Computed values

HISS + transition-state theory with r2SCAN prefactors run on interstitial H in amorphous Ga-Zn oxide (Ga:Zn = 5:1), 174-atom sample no. 7 (remark: a learned potential made the glass; the activation energy is too high, to judge by measurements) finished: log10 of the defect diffusion coefficient in cm²/s at 100 °C, with the Fermi level at the CBM and trapping at charge -1 = -21.8, log10 of the defect diffusion coefficient in cm²/s at 200 °C, with the Fermi level at the CBM and trapping at charge -1 = -17.5, log10 of the defect diffusion coefficient in cm²/s at 300 °C, with the Fermi level at the CBM and trapping at charge -1 = -14.7, log10 of the defect diffusion coefficient in cm²/s at 400 °C, with the Fermi level at the CBM and trapping at charge -1 = -12.7
HSE06 + transition-state theory with r2SCAN prefactors run on interstitial H in amorphous Ga-Zn oxide (Ga:Zn = 1:5), 150-atom sample no. 4 (remark: a learned potential made the glass; the activation energy is too high, to judge by measurements) finished: base-10 logarithm of the defect diffusivity in cm²/s at 100 °C in the +1 charge state = -15.5, base-10 logarithm of the defect diffusivity in cm²/s at 200 °C in the +1 charge state = -12.6, base-10 logarithm of the defect diffusivity in cm²/s at 300 °C in the +1 charge state = -10.6, base-10 logarithm of the defect diffusivity in cm²/s at 400 °C in the +1 charge state = -9.3
HSE06 (relaxed in HSE06) + transition-state theory with r2SCAN prefactors run on vacant O site in amorphous In–Ga–Zn oxide (In:Ga:Zn = 3:1:1), sample-averaged (remark: a learned potential made the glass; not checked against measurements) finished: log10 of the defect diffusion coefficient in cm²/s at 100 °C, with the Fermi level at the CBM and trapping at charge 0 = -19.1, log10 of the defect diffusion coefficient in cm²/s at 200 °C, with the Fermi level at the CBM and trapping at charge 0 = -15.3, log10 of the defect diffusion coefficient in cm²/s at 300 °C, with the Fermi level at the CBM and trapping at charge 0 = -12.9, log10 of the defect diffusion coefficient in cm²/s at 400 °C, with the Fermi level at the CBM and trapping at charge 0 = -11.2
HSE06 (relaxed in HSE06) + transition-state theory with r2SCAN prefactors run on O-vacancy defect in amorphous InGaZnO4, 168-atom supercell, sample 8 (remark: a learned potential made the glass; not checked against measurements; corrected for the glass's own relaxation; a lower path may be missing) finished: log10 of the defect diffusion coefficient in cm²/s at 100 °C, with the Fermi level at the CBM and trapping at charge 0 = -20.0, log10 of the defect diffusion coefficient in cm²/s at 200 °C, with the Fermi level at the CBM and trapping at charge 0 = -16.0, log10 of the defect diffusion coefficient in cm²/s at 300 °C, with the Fermi level at the CBM and trapping at charge 0 = -13.5, log10 of the defect diffusion coefficient in cm²/s at 400 °C, with the Fermi level at the CBM and trapping at charge 0 = -11.7
HISS + transition-state theory with r2SCAN prefactors run on interstitial H in amorphous In-Zn oxide (In:Zn = 1:3), mean over samples (remark: a learned potential made the glass; the activation energy is too high, to judge by measurements) finished: log10 of the defect diffusion coefficient in cm²/s at 100 °C, with the Fermi level at the CBM and trapping at charge -1 = -19.3, log10 of the defect diffusion coefficient in cm²/s at 200 °C, with the Fermi level at the CBM and trapping at charge -1 = -15.4, log10 of the defect diffusion coefficient in cm²/s at 300 °C, with the Fermi level at the CBM and trapping at charge -1 = -12.9, log10 of the defect diffusion coefficient in cm²/s at 400 °C, with the Fermi level at the CBM and trapping at charge -1 = -11.2
HSE06 + transition-state theory with r2SCAN prefactors run on an O vacancy in amorphous In-Ga-Zn oxide (In:Ga:Zn = 1:1:2), 162-atom sample no. 3 (remark: a learned potential made the glass; not checked against measurements) finished: log10 of the defect diffusion coefficient in cm²/s at 100 °C, with the Fermi level at the CBM and trapping at charge 0 = -20.6, log10 of the defect diffusion coefficient in cm²/s at 200 °C, with the Fermi level at the CBM and trapping at charge 0 = -16.2, log10 of the defect diffusion coefficient in cm²/s at 300 °C, with the Fermi level at the CBM and trapping at charge 0 = -13.3, log10 of the defect diffusion coefficient in cm²/s at 400 °C, with the Fermi level at the CBM and trapping at charge 0 = -11.4
HSE06 + transition-state theory with r2SCAN prefactors run on hydrogen interstitial (H_i) in a-In-Ga-Zn-O with In:Ga:Zn = 3:2:1, sample-averaged (remark: a learned potential made the glass; the activation energy is too high, to judge by measurements) finished: log10 of the defect diffusion coefficient in cm²/s at 100 °C, with the Fermi level at the CBM and trapping at charge -1 = -17.4, log10 of the defect diffusion coefficient in cm²/s at 200 °C, with the Fermi level at the CBM and trapping at charge -1 = -14.0, log10 of the defect diffusion coefficient in cm²/s at 300 °C, with the Fermi level at the CBM and trapping at charge -1 = -11.8, log10 of the defect diffusion coefficient in cm²/s at 400 °C, with the Fermi level at the CBM and trapping at charge -1 = -10.2
HISS + transition-state theory with r2SCAN prefactors run on V_O defect in amorphous In-Zn oxide, In/Zn = 2/1, 168-atom supercell, sample 1 (remark: a learned potential made the glass; not checked against measurements) finished: base-10 logarithm of the defect diffusivity in cm²/s at 100 °C in the +2 charge state = -13.1, base-10 logarithm of the defect diffusivity in cm²/s at 200 °C in the +2 charge state = -10.3, base-10 logarithm of the defect diffusivity in cm²/s at 300 °C in the +2 charge state = -8.6, base-10 logarithm of the defect diffusivity in cm²/s at 400 °C in the +2 charge state = -7.4
HSE06 + transition-state theory with r2SCAN prefactors run on V_O defect in amorphous In-Ga oxide, In/Ga = 1/1, 180-atom supercell, sample 8 (remark: a learned potential made the glass; not checked against measurements) finished: base-10 logarithm of the defect diffusivity in cm²/s at 100 °C in the +2 charge state = -23.6, base-10 logarithm of the defect diffusivity in cm²/s at 200 °C in the +2 charge state = -18.8, base-10 logarithm of the defect diffusivity in cm²/s at 300 °C in the +2 charge state = -15.7, base-10 logarithm of the defect diffusivity in cm²/s at 400 °C in the +2 charge state = -13.5
DD-PBE0 + transition-state theory with r2SCAN prefactors run on vacant O site in amorphous In–Ga–Zn oxide (In:Ga:Zn = 2:1:1), 171-atom supercell, sample 1 (remark: a learned potential made the glass; not checked against measurements; corrected for the glass's own relaxation) finished: log10 of the defect diffusion coefficient in cm²/s at 100 °C, with the Fermi level at the CBM and trapping at charge 0 = -23.7, log10 of the defect diffusion coefficient in cm²/s at 200 °C, with the Fermi level at the CBM and trapping at charge 0 = -18.5, log10 of the defect diffusion coefficient in cm²/s at 300 °C, with the Fermi level at the CBM and trapping at charge 0 = -15.1, log10 of the defect diffusion coefficient in cm²/s at 400 °C, with the Fermi level at the CBM and trapping at charge 0 = -12.7
r2SCAN + transition-state theory run on interstitial H in amorphous In-Ga-Zn oxide (In:Ga:Zn = 4:1:1), 174-atom sample no. 4 (remark: a learned potential made the glass; the activation energy is too high, to judge by measurements) finished: base-10 logarithm of the defect diffusivity in cm²/s at 100 °C in the +1 charge state = -19.5, base-10 logarithm of the defect diffusivity in cm²/s at 200 °C in the +1 charge state = -15.5, base-10 logarithm of the defect diffusivity in cm²/s at 300 °C in the +1 charge state = -12.9, base-10 logarithm of the defect diffusivity in cm²/s at 400 °C in the +1 charge state = -11.1
HSE06 (relaxed in HSE06) + transition-state theory with r2SCAN prefactors run on interstitial H in amorphous In-Ga-Zn oxide (In:Ga:Zn = 1:1:4), mean over samples (remark: a learned potential made the glass; the activation energy is too high, to judge by measurements) finished: base-10 logarithm of the defect diffusivity in cm²/s at 100 °C in the +1 charge state = -17.0, base-10 logarithm of the defect diffusivity in cm²/s at 200 °C in the +1 charge state = -13.6, base-10 logarithm of the defect diffusivity in cm²/s at 300 °C in the +1 charge state = -11.4, base-10 logarithm of the defect diffusivity in cm²/s at 400 °C in the +1 charge state = -9.9
HISS + transition-state theory with r2SCAN prefactors run on vacant O site in amorphous In–Ga–Zn oxide (In:Ga:Zn = 2:1:3), 162-atom supercell, sample 7 (remark: a learned potential made the glass; not checked against measurements) finished: log10 of the defect diffusion coefficient in cm²/s at 100 °C, with the Fermi level at the CBM and trapping at charge 0 = -25.7, log10 of the defect diffusion coefficient in cm²/s at 200 °C, with the Fermi level at the CBM and trapping at charge 0 = -20.3, log10 of the defect diffusion coefficient in cm²/s at 300 °C, with the Fermi level at the CBM and trapping at charge 0 = -16.8, log10 of the defect diffusion coefficient in cm²/s at 400 °C, with the Fermi level at the CBM and trapping at charge 0 = -14.3
HISS + transition-state theory with r2SCAN prefactors run on vacant O site in amorphous In–Ga–Zn oxide (In:Ga:Zn = 3:1:2), 168-atom supercell, sample 4 (remark: a learned potential made the glass; not checked against measurements; corrected for the glass's own relaxation) finished: log10 of the defect diffusion coefficient in cm²/s at 100 °C, with the Fermi level at the CBM and trapping at charge 0 = -27.8, log10 of the defect diffusion coefficient in cm²/s at 200 °C, with the Fermi level at the CBM and trapping at charge 0 = -22.1, log10 of the defect diffusion coefficient in cm²/s at 300 °C, with the Fermi level at the CBM and trapping at charge 0 = -18.3, log10 of the defect diffusion coefficient in cm²/s at 400 °C, with the Fermi level at the CBM and trapping at charge 0 = -15.7
HSE06 + transition-state theory with r2SCAN prefactors run on H at an interstitial site in a-In2O3, 180-atom supercell, sample 6 (remark: a learned potential made the glass; the activation energy is too high, to judge by measurements) finished: base-10 logarithm of the defect diffusivity in cm²/s at 100 °C in the +1 charge state = -19.3, base-10 logarithm of the defect diffusivity in cm²/s at 200 °C in the +1 charge state = -15.6, base-10 logarithm of the defect diffusivity in cm²/s at 300 °C in the +1 charge state = -13.1, base-10 logarithm of the defect diffusivity in cm²/s at 400 °C in the +1 charge state = -11.4
DD-PBE0 + transition-state theory with r2SCAN prefactors run on V_O defect in amorphous Ga-Zn oxide, Ga/Zn = 2/1, 168-atom supercell, sample 8 (remark: a learned potential made the glass; not checked against measurements; corrected for the glass's own relaxation) finished: base-10 logarithm of the defect diffusivity in cm²/s at 100 °C in the +2 charge state = -21.9, base-10 logarithm of the defect diffusivity in cm²/s at 200 °C in the +2 charge state = -17.7, base-10 logarithm of the defect diffusivity in cm²/s at 300 °C in the +2 charge state = -15.0, base-10 logarithm of the defect diffusivity in cm²/s at 400 °C in the +2 charge state = -13.2